At the DFT-PBEsol level, Co2Pt4AuCu (P4mm) (-3% biaxial strain in the (110) plane) shows a computed band gap of 0.00 eV. Experiment gives HgS (P3221) a band gap of 2.1 eV (cinnabar (alpha), direct). According to PBEsol+D3(BJ), cinnabar (HgS) (P3221) has a computed band gap of 1.59 eV. According to WC, Sr6N2BiAs (Fm-3m) (fixed Sr6N2BiSb cell) has a computed band gap of 0.32 eV. At the DFT-r2SCAN level, Hf4CO (Pmmm) shows a computed band gap of 0.00 eV. According to DFT-HSE06, CaMg5GaSn (C2/c) has a computed band gap of 0.00 eV. According to DFT-HSE06, SrLi2Pt (Cmcm) has a computed band gap of 0.00 eV. Experimentally, BeTe (zinc blende, F-43m) has a band gap of 2.8 eV (300 K, indirect, optical reflection). At the DFT (LDA) level, wurtzite BeTe (P63mc) shows a computed band gap of 2.15 eV. At the DFT-PBEsol level, Ni2Co7 (Immm) shows a computed band gap of 0.00 eV. In the lab, unstrained CrB (orthorhombic, Bf type, Cmcm) shows a band gap of 0 eV (metallic, no gap). According to rev-vdW-DF2, CrB (Cmcm) (+3% shear strain between [001] and [100]) has a computed band gap of 0.00 eV. According to DFT (LDA), Sn2HgZnS4 (Cm) has a computed band gap of 0.52 eV. At the DFT (LDA) level, ZnK2CdF6 (P4/mmm) (under 3 GPa pressure) shows a computed band gap of 2.75 eV. According to rVV10, C6H11NO2 (Pna21) has a computed band gap of 4.59 eV. According to WC, RbIF (I4/mmm) (on the lattice of CsIF) has a computed band gap of 1.33 eV. According to QSGW, Cd2ScBiO6 (R3) has a computed band gap of 3.54 eV. According to RS-DDH, Li8ZrSnO8 (Amm2) has a computed band gap of 6.22 eV. Experiment gives Tl3AsSe3 (R3m) a band gap of 1.3 eV. At the HSE06@PBE level, thallium arsenic selenide (R3m) shows a computed band gap of 0.74 eV.